- (001)-oriented silicon with a chemisorbed hydrogen adlayer (2×1 reconstruction), reaction CH3(g) + H* → CH4(g) (abstraction by a radical) at a surface Ge atom next to Ge, 2.36 nm² cell: r²SCAN+rVV10 outward dipole change Δμ per cell (TS − initial surface) 0.07 e Å, net charge on the reacting Ge atom from Hirshfeld population analysis of the transition state 0.05 e, net charge on the reacting H atom from Hirshfeld population analysis of the transition state -0.05 e, net charge on the reacting C atom from Hirshfeld population analysis of the transition state -0.10 e, difference in surface-normal dipole per cell, reacted surface without any gaseous product minus the step's starting surface (positive towards the vacuum) -0.01 e Å
- α-cristobalite SiO₂(101) surface with 4.9 single silanols/nm², etch step (*NH)SiF2(CH3) + HF(g) + H2O(g) → *NH2 + H2O(g) + SiF3(CH3)(g) (HF breaking the last Si-N back bond, with H2O as the proton's relay), 1.63 nm² cell: r²SCAN+rVV10 post-reaction outward dipole of the simulation cell minus that of the pre-reaction surface (any gas-phase product excluded) -0.10 e Å